hexagonal lanthanum oxide, zinc dopant on a lanthanum site, charge +1, spin 1, about Cs symmetry, nucleus: La with 7 O at 2.34 to 2.80 Å, 2.76 Å from the atom with the most spin, mean of 2 alike
functional: HSE
remark: a lower, rearranged state exists; the isotropic part lacks core polarization
lanthanum-139 principal hyperfine constant closest to zero: -6.27 MHz
principal ¹³⁹La hyperfine coupling of second-largest magnitude: -7.51 MHz
eigenvalue of the ¹³⁹La hyperfine interaction tensor with the largest absolute value: -8.62 MHz

orthorhombic HfO2 (hafnium oxide) [Pca21], magnesium dopant on a hafnium site adjacent to a lanthanum dopant on a hafnium site, charge 0, spin 1/2, about C1 symmetry, nucleus: La with 8 O at 2.19 to 2.99 Å, part of the defect, 4.04 Å from the atom with the most spin
functional: HSE
remark: the electron may be partly the host's own; the isotropic part lacks core polarization
lanthanum-139 principal hyperfine constant closest to zero: -0.60 MHz
principal ¹³⁹La hyperfine coupling of second-largest magnitude: -0.86 MHz
eigenvalue of the ¹³⁹La hyperfine interaction tensor with the largest absolute value: 2.91 MHz